According to HSE06, HLa2LiO3 [No. 71] has an average volume per atom of 12.3 Å^3/atom. According to r2SCAN, AsO6SbSr [No. 163] has a median optical excitation energy of 10.65 eV and an E − E(P312 ordering) of -1.385 meV atom⁻¹. At the HSE06 level, CdHg3Se8Zn4 [No. 156] shows a calculated minimum direct energy gap of 0.687 eV. At the WC level, AlCa2O6Ta [No. 225] shows a conduction-band effective mass of 0.74 m_e. At the LDA level, NiCoGe [I4mm] shows an E_form of -0.12 eV atom⁻¹. At the r2SCAN level, AuIn3Sr [No. 107] shows a volumetric mass density of 7.916 g/cc, a ⟨dNN⟩ of 2.906 Å, an a-axis length of 4.606 Å, a unit cell dimension c of 12.44 Å and a mean distance d_avg of the 5 nearest atoms from the Au site of 2.797 Å. According to MS-B86bl, CuIr [No. 221] has an average volume per atom of 12.7 Å^3/atom. At the r2SCAN+D3(BJ) level, S2Se2TiW [No. 164] (under biaxial strain of +1% in the (0001) plane) shows an a-axis length of 3.341 Å, a unit cell dimension c of 25.02 Å, a volumetric mass density of 6.231 g/cc, a ⟨dNN⟩ of 2.465 Å, a minimum first-shell distance around Ti of 2.409 Å and a largest Ti–ligand distance in the first coordination shell of 2.556 Å. At the HSE06 level, F3In2P3Sc2 [No. 5] (-1.5% [010] uniaxial strain) shows a calculated minimum direct energy gap of 1.348 eV, an elastic strain energy of 0.627 meV atom⁻¹ and a tension-positive uniaxial stress of -0.609 GPa. At the PET-OMAD-S+D3(BJ) (machine-learned potential) level, GaB3NPAs2 [Cm] shows a Hill shear modulus of 108.1 GPa, a VRH Young's modulus of 264.2 GPa, a Poisson's ratio (Voigt–Reuss–Hill average) of 0.222, a calculated Vickers hardness (empirical relation) of 16.32 GPa, an aggregate compressional wave velocity VP of 7.754 km/s and an aggregate shear-wave velocity VS of 4.634 km/s. At the PBEsol level, Bi2Cs2SSc2 [No. 139] shows an E_form of -1.01 eV atom⁻¹. At the vdW-DF-cx level, Ir2YZn3 [No. 191] shows a mean density of states in a window of roughly ±0.2 eV centred on EF of 0.913 states/eV per atom. According to PBEsol, NbO8TiV2 [No. 10] (under 5 GPa pressure) has a net magnetization of 0.24 μB/atom. According to HSE06, NiAs-type IrSn [No. 194] ((11-20)-plane biaxial strain: +1.5%, cell clamped out of plane) has a mean density of states in a window of roughly ±0.2 eV centred on EF of 0.293 states/eV per atom, an average Fermi velocity of 10.09 10⁵ m/s, an elastic strain energy of 10.20 meV atom⁻¹ and a mean in-plane normal stress in the tension-positive convention of 5.602 GPa. According to r2SCAN, tialite (dialuminium titanium pentaoxide) (-1% [001] uniaxial strain) has a conduction-band effective mass of 2.66 m_e. At the PBEsol level, CdGe2O5 [P-1] shows an E_form of -1.62 eV atom⁻¹. According to HSE06, As3GaIn5Sb3 [No. 25] (under biaxial strain of -0.75% in the (100) plane) has a calculated band gap of 0.23 eV. According to PBEsol, AlIn3O6 [No. 36] has a calculated minimum direct energy gap of 0.648 eV. At the LAK level, CrFe3 [No. 223] (remark: doubtful) shows an E_form of 0.53 eV atom⁻¹. According to Stillinger-Weber (force field), CdSe2Zn [No. 160] has a C44 of 24.40 GPa, a Poisson's ratio (Voigt–Reuss–Hill average) of 0.286, an aggregate compressional wave velocity VP of 4.247 km/s, an aggregate shear-wave velocity VS of 2.323 km/s and a Debye temperature ΘD from the average sound velocity of 263.5 K. At the PET-MAD-S 1.6 (machine-learned potential) level, C2HfN5Nb6 [No. 44] (under 16 GPa pressure) shows an average volume per atom of 10.5 Å^3/atom. At the PBEsol level, CrNb6OsRu4 [No. 71] shows an average volume per atom of 15.3 Å^3/atom. At the mTASK level, MgMnSe2 [No. 115] shows a hole eff. mass (directional harmonic avg.) of 0.502 m_e and a maximum local spin moment of 4.636 μB. According to HSE06, dicobalt germanide [No. 62] (ferromagnetically ordered) has a calculated band gap of 0.00 eV. Measurements on Co2Ge (hexagonal, P63/mmc) find a band gap of 0 eV (metallic, no gap).